Zn2SeS (P-4m2) by revPBE => ΔE_mix vs. F-43m ZnS and F-43m ZnSe 10.31 meV per atom